Task: estimate the hybrid DFT (HSE06) result for the point defect Ni_Cu in Au4CuSn3 (P-6m2) (1 in 4).
Answer: average DOS within approximately ±0.4 eV of the Fermi level 0.368 states/eV per atom

Task: estimate the DFT (LDA) result for Ni2AlSiGe2 (P1).
Answer: average DOS within approximately ±0.4 eV of the Fermi level 0.254 states/eV per atom

Task: estimate the DFT (r2SCAN) result for Hg16TaZr15 (I4/mmm).
Answer: average DOS within approximately ±0.4 eV of the Fermi level 0.874 states/eV per atom

Q: What does DFT-PBEsol give for a neutral Zn-on-Ag antisite (next to 9 Ag and 3 Au) in Au3Ag7Zn (P3) (33-atom cell) (remark: doubtful)?
A: The average DOS within approximately ±0.4 eV of the Fermi level is 0.260 states/eV per atom.